DFT results

Calculations on a neutral silver-site vacancy in AgZn<sub>4</sub> intermetallic [No. 139] (25-atom cell) with AM05 yield a D(E) averaged from about 0.4 eV below to about 0.4 eV above E<sub>F</sub> of 0.272 states/eV per atom.
With HSEsol, we obtain for germanium at the silicon position in rhodium nickel silicide (Rh<sub>4</sub>NiSi<sub>2</sub>) [No. 166] (1 in 8) a D(E) averaged from about 0.4 eV below to about 0.4 eV above E<sub>F</sub> of 0.509 states/eV per atom.